Computed values

Sc$_3$Rh$_5$B$_2$ (space group P4/mbm, #127) by r2SCAN -> K$_0$ 189 GPa